Calculated properties

Q: What does DFT-PBEsol give for SnSi$_{2}$CGe$_{2}$ (I$\bar{4}$m2)?
A: The mean atomic volume is 18.8 Å^3/atom.

Task: estimate the WC result for YBi2Pb (P4/mmm).
Answer: mean atomic volume 28.7 Å^3/atom